Q: What does DFT-PBEsol give for a neutral Ni vacancy (site 1 of 2) in AgNiSO4F [P-1] (32-atom cell, from the pure elements)?
A: The E_form is 1.96 eV.

Task: estimate the hybrid DFT (HSE06) result for a cadmium-on-thallium substitution (6-fold site) in thallium molybdate (Tl₂MoO₄) [C2] (1 in every 8 substituted).
Answer: calculated largest eigenvalue gap in the neighborhood of the Fermi level 2.871 eV and calculated energy gap between occupied and unoccupied states 0.000 eV

Task: estimate the r²SCAN+D3(BJ) result for a two-dimensional (2D) nanosheet of In₂Ga₂SSe₃ [Pm] (2-layer stack).
Answer: cleavage energy Ecl 0.26 J m-2

Q: What does HSE12 give for HfNb₂Sn(100) [P2₁/m] (8.5 Å thick film)?
A: The calculated energy band gap is 0.00 eV.

Q: What does PET-OMat-S (machine-learned potential) give for Sc₄RhInGa₂(101̄0) [R3̄m] (4.1 Å thick film)?
A: The surface formation energy is 1.20 J m-2.

Task: estimate the DFT (r2SCAN) result for As substituting for Ge (site 2 of 2) in SnGe2Si5 [Pmm2] (1 in 8) (remark: doubtful).
Answer: substitutional energy 0.51 eV

Q: What does rMS-RPBEl give for a neutral platinum monovacancy (site 1 of 3) in Pt₅Cu₃ [R3̄m] (32-atom supercell)?
A: The mean density of states in a window of roughly ±0.4 eV centred on EF is 0.812 states/eV per atom.

Task: estimate the DFT (r2SCAN) result for an indium-on-nickel substitution in Na₂NiFeF₇ [Imma] (1 in every 4 substituted) (remark: not the ground state).
Answer: calculated largest eigenvalue gap in the neighborhood of the Fermi level 1.265 eV and calculated energy gap between occupied and unoccupied states 0.000 eV

Q: What does DFT (LDA) give for La3NiIr2Zn3 [P-62m]?
A: The mean density of states in a window of roughly ±0.4 eV centred on EF is 0.575 states/eV per atom.

Q: What does DFT-PBEsol give for Ni8BC3 [P422]?
A: The calculated energy band gap is 0.00 eV.

Task: estimate the DFT (LDA) result for tetragonal thallium monosulfide(101) [I4/mcm] (10.2 Å thick film) (remark: doubtful: it includes the strain energy of another functional's geometry).
Answer: surface formation energy 0.39 J m-2

Task: estimate the PET-MAD-S 1.6 (machine-learned potential) result for Ba₉LaAu₄Bi₂ [C2/m] (middle dopant pair).
Answer: pair binding energy (negative = bound) -0.005 eV